DFT results

When YMg2Cr3S8 [R-3m] is calculated with DFT (r2SCAN), the ω_max is 398 cm⁻¹, the frequency of the highest longitudinal optical (LO) mode at the Γ point is 392 cm⁻¹, the average phonon wavenumber is 241 cm⁻¹, the Debye temperature from the mean lattice vibrational frequency is 462 K, the largest frequency gap in the phonon band structure is 0 cm⁻¹ and the zero-point energy is 44.8 meV per atom.

When Hf [P63/mmc] is calculated with PBEsol + SOC, the highest phonon energy ħω_max is 16 meV.

When positive charge carriers (holes) in Ba2AgCuS2F2 [P-4m2] is calculated with HSE06 + SOC, the maximum S²σ/τ at room temperature is 15 ×10¹⁰ W/(m K² s), the maximum S²σ/τ at 600 K is 27 ×10¹⁰ W/(m K² s) and the maximum S²σ/τ at 900 K is 36 ×10¹⁰ W/(m K² s).

We ran HSE06 + SOC on electrons in CaAgAs [P-62m] and found that its thermoelectric power (TEP) at room temperature with doping of 1e+18 per cubic centimetre is -76 uV/K, its thermoelectric power (TEP) at room temperature with doping of 1e+19 per cubic centimetre is -68 uV/K and its thermoelectric power (TEP) at room temperature with doping of 1e+20 per cubic centimetre is -19 uV/K.

When positive charge carriers (holes) in Ag2BeGeSe4 [I-4] is calculated with HSE06 + SOC, the thermoelectric power (TEP) at 900 K with doping of 1e+18 per cubic centimetre is 719 uV/K, the thermoelectric power (TEP) at 900 K with doping of 1e+19 per cubic centimetre is 522 uV/K, the thermoelectric power (TEP) at 900 K with doping of 1e+20 per cubic centimetre is 331 uV/K and the thermoelectric power (TEP) at 900 K with doping of 1e+21 per cubic centimetre is 165 uV/K.

We ran r2SCAN+rVV10 on AgIn2AsSe2 [I-4m2] (remark: may be too low, without LO-TO splitting) and found that its ω_max is 236 cm⁻¹.

We ran DFT (r2SCAN) on half-Heusler HfNiSn [F-43m] (remark: without LO-TO splitting) and found that its top zone-centre optical mode is 228 cm⁻¹.

When Ca2W3O8 [Cm] is calculated with r2SCAN+U + SOC, the Seebeck coefficient at zero doping and 900 K with 1/τ(E) ∝ DOS(E) is 250 uV/K.

We ran r2SCAN+rVV10 and r2SCAN on Li3VO4·8H2O [P1] and found that its main Raman peak position is 3191 cm⁻¹, its integrated intensity of the strongest Raman line as a percentage of the total is 8, its Raman efficiency of the strongest peak is 34 ×10⁻⁹ per cm per sr, its total Raman scattering efficiency is 420 ×10⁻⁹ per cm per sr and its average electronic dielectric constant is 2.38.

We ran DFT (r2SCAN) on Al10Si2O19 [Pm] (remark: signs depend on the cell's orientation) and found that its SHG tensor component d33 is 0.23 pm/V, its SHG tensor component d32 is -0.11 pm/V, its SHG tensor component d13 is -0.09 pm/V, its SHG tensor component d31 is -0.08 pm/V, its SHG tensor component d11 is -0.03 pm/V and its SHG tensor component d12 is -0.01 pm/V.

When BaSr3Sb2O [I4mm] is calculated with HSE06 + SOC, the Seebeck coefficient α at 600 K without doping is -165 uV/K and the Seebeck coefficient α at 900 K without doping is -154 uV/K.

We ran DFT (r2SCAN) on YAg3Sc2S6 [C2/m] (remark: has imaginary modes) and found that its high-frequency dielectric constant is 6.90, its optical index n is 2.63, its birefringence Δn is 0.171, its below-bandgap Fresnel reflectance is 0.201, its electronic contribution to the polarizability is 41.0 Å³ per formula unit and its ωLO,max is 382 cm⁻¹.

We ran r2SCAN + SOC on positive charge carriers (holes) in Ca5Ga2As6 [Pbam] (remark: The undoped crystal's own electrons and holes change the coefficient by 10 μV/K or more up to 10¹⁹ per cm³ at 600 K and up to 10²⁰ at 900 K, and the second set's often at heavier doping and lower temperature too. Those values, of which some even have their sign reversed, hang on the gap, and on giving electrons and holes the same relaxation time. r2SCAN usually makes a gap too narrow. HSE06 gives these bands a gap of 0.69 eV) and found that its maximum S²σ/τ at room temperature is 13 ×10¹⁰ W/(m K² s), its maximum S²σ/τ at 600 K is 22 ×10¹⁰ W/(m K² s) and its maximum S²σ/τ at 900 K is 27 ×10¹⁰ W/(m K² s).

We ran r2SCAN+U on SrCaMnGaO5 [C2] (T/K = 600) and found that its median mean free path of heat-carrying phonons is 14 nm, its median group velocity of heat-carrying phonons is 3.4 km s⁻¹ and its median relaxation time τ of the heat carriers is 3.6 ps.

When free carriers (electrons) in Sr2BiVO6 [Cmc21] is calculated with HSE06 + SOC, the maximum S²σ/τ at room temperature is 10 ×10¹⁰ W/(m K² s), the maximum S²σ/τ at 600 K is 16 ×10¹⁰ W/(m K² s) and the maximum S²σ/τ at 900 K is 18 ×10¹⁰ W/(m K² s).

When ThPtSn [F-43m] is calculated with DFT (r2SCAN), the wavenumber ν̃ of the most intense IR line is 108 cm⁻¹, the intensity of the strongest IR band is 123 km/mol, the sum of IR intensities is 146 km/mol and the ωLO,max is 143 cm⁻¹.